Calculated properties

## Zn-doped layered hexagonal BeO (50% of cation sites, layers held flat), zero pressure, one Be24Zn24O48 SQS
PBEsol results
remark: not checked against measurements
ΔE vs. wurtzite (B4): 242.1 meV per formula unit

## OH-terminated α-Al2O3(0001) with 15.3 bridging OH nm⁻², band of the O-H stretch of OH bonded to two Al (3 modes per cell) at the reacting site after the step O-H* + HfI4 → O-HfI3* + HI, simulation cell of 1.4 nm²
PBEsol results
remark: such values missed their lab check in r2SCAN+rVV10; the product may have lower forms
intensity-weighted mean harmonic frequency: 3654 cm⁻¹

## Sr4Ti3O10:Pb (Ruddlesden-Popper structure, 1 Pb in place of Sr per 2 f.u.), stress-relaxed, space-group P1, aristotype Ruddlesden-Popper axes labelled so that a ≤ b
r2SCAN+rVV10 results
remark: this method missed its lab check; the cell is polar, so this may be a frozen ferroelectric's response
ω_soft (E ∥ a): 73 cm⁻¹
soft phonon frequency for polarization along b: 64 cm⁻¹
soft phonon frequency for polarization along c: 89 cm⁻¹
soft-mode fraction of the ionic dielectric constant along a: 0.27
soft-mode dielectric strength normalised to the sum over all polar phonons (E ∥ b): 0.17
relative contribution of the soft mode to the lattice dielectric constant along c: 0.12

## gas-phase dissociation LaCl3(NHMe2) → LaCl3 + HNMe2
CCSD(T)//ωB97X-D3(BJ) results
remark: not checked against measurements
bond dissociation energy at 0 K: 1.48 eV